[DFT-r2SCAN] HfTiZn₄ (#47): Ti spin moment magnitude (with SOC) = 0.64 μ_B